When the reaction C2H2N3* + H* → triazole at a full inhibitor layer of 1,2,4-triazole (bound by triazole + OH* → C2H2N3* + H2O; 3.4 per nm²) on OH-terminated amorphous SiO$_{2}$ (4.1 OH nm⁻²) (1.45 nm² surface unit cell) is calculated with transition-state theory on r2SCAN+rVV10 (remark: this method missed its lab check on layers' densities and losses; a lower path may exist; one patch of a glass that a learned potential made; the products lie above the transition state; the slab has a lower form), the Arrhenius activation energy of the forward reaction at 250 °C is 1.00 eV, the decadic logarithm of the prefactor k$_{0}$ (in s⁻¹) for the forward step at 250 °C is 12.6 and the log10(k$_{f}$/s⁻¹) at 250 °C is 3.0.